Simulation summary

PBEsol+DMFT gives A15 V3Pd a long-time d-shell moment in the paramagnet (maximum over sites) of 0.385 μ_B and a largest instantaneous d-electron local moment of 1.948 μ_B. PBEsol+DMFT gives rhombohedral Mg4Rh2PtAu (R-3m, rhombohedral) a long-time d-shell moment in the paramagnet (maximum over sites) of 0.000 μ_B, a largest instantaneous d-electron local moment of 0.959 μ_B and a ratio of the quasiparticle effective mass to the band mass of 1.040. PBEsol+DMFT gives Fe5Si (P-3m1) a long-time d-shell moment in the paramagnet (maximum over sites) of 2.211 μ_B and a largest instantaneous d-electron local moment of 2.533 μ_B. PBEsol+DMFT predicts that rhombohedral Zn3V2O8 (R-3m, rhombohedral) has a long-time d-shell moment in the paramagnet (maximum over sites) of 0.000 μ_B and a largest instantaneous d-electron local moment of 1.480 μ_B. PBEsol+DMFT predicts that cubic ordered CoGa0.5Al0.5 (Fm-3m, cubic) has a long-time d-shell moment in the paramagnet (maximum over sites) of 0.173 μ_B, a largest instantaneous d-electron local moment of 1.341 μ_B and a ratio of the quasiparticle effective mass to the band mass of 1.436. PBEsol+DMFT gives LaNi9In2 (P4/mbm) a long-time d-shell moment in the paramagnet (maximum over sites) of 0.213 μ_B, a largest instantaneous d-electron local moment of 1.024 μ_B and a ratio of the quasiparticle effective mass to the band mass of 1.819. PBEsol+DMFT predicts that tetragonal BaNb4O6 (P4/mmm, tetragonal) has a long-time d-shell moment in the paramagnet (maximum over sites) of 0.133 μ_B and a largest instantaneous d-electron local moment of 1.545 μ_B. PBEsol+DMFT gives the neutral Fe vacancy (V(Fe)) (site 3 of 3) in tetragonal Fe3Co4Ga (P4/mmm, tetragonal) (32-atom simulation cell) a long-time d-shell moment in the paramagnet (maximum over sites) of 2.535 μ_B and a largest instantaneous d-electron local moment of 2.760 μ_B. PBEsol+DMFT gives Se substituting for Fe (Se(Fe)) in rhombohedral BiFeO3 (1/8 substitution) a long-time d-shell moment in the paramagnet (maximum over sites) of 4.743 μ_B and a largest instantaneous d-electron local moment of 4.767 μ_B. PBEsol+DMFT predicts that cubic TaFe4Cd (F-43m, cubic) has a long-time d-shell moment in the paramagnet (maximum over sites) of 0.986 μ_B, a largest instantaneous d-electron local moment of 1.990 μ_B and a ratio of the quasiparticle effective mass to the band mass of 2.416. PBEsol+DMFT gives a two-dimensional crystal of monoclinic TiAsS4 (P2/m, monoclinic) (1 monolayer) a long-time d-shell moment in the paramagnet (maximum over sites) of 0.103 μ_B, a largest instantaneous d-electron local moment of 1.447 μ_B and a ratio of the quasiparticle effective mass to the band mass of 1.050. PBEsol+DMFT gives a neutral S vacancy in Rb2Mn3S4 (Ibam) (36-atom cell) (remark: not the ground state) a long-time d-shell moment in the paramagnet (maximum over sites) of 4.827 μ_B and a largest instantaneous d-electron local moment of 4.845 μ_B.